Th2V3Tc in R-3m by r²SCAN => net magnetic moment 0.1 μB per atom
SrSnN₂ in #166, (101̄4) surface plane by r²SCAN => ionization potential 3.5 eV